Simulation summary

DD-r2SCANH run on lanthanum yttrium niobium oxide (LaYNb2O8) (space group I-4, no. 82) finished: calculated bandgap energy = 6.29 eV